Simulation summary

| compound | symmetry | case | theory | result |
|---|---|---|---|---|
| iron nickel boride (FeNi₃B₂) | C2 | zinc replacing nickel (Zn(Ni)) (next to 4 B, 4 Fe and 7 Ni), 16.7% Zn | GGA-PBEsol | N(E) within ~0.4 eV of EF 0.636 states/eV per atom; spin polarization ratio near the Fermi energy -25.88 %; total magnetization of the cell 3.569 Bohr magnetons; maximum spin magnetic moment on a single atom 1.773 Bohr magnetons |
| NiPdSn₈ intermetallic | C222 | - | r²SCAN | N(E) within ~0.4 eV of EF 0.390 states/eV per atom; mixing enthalpy with respect to Ccce PdSn₄ and Ccce NiSn₄ -0.474 meV per atom |
| ordered Sn₀.₁₂₅Ge₀.₈₇₅Se | Cm | - | rev-vdW-DF2 | mixing enthalpy with respect to Pnma SnSe and Pnma GeSe 3.820 meV per atom; direction-averaged hole mass mh (harmonic mean) 0.379 m0 |
| cobalt nickel tungsten phosphide (CoNiW₂P₄) | P-3m1 | neutral tungsten vacancy (V(W)), 32-atom cell | revTPSS | N(E) within ~0.4 eV of EF 0.353 states/eV per atom |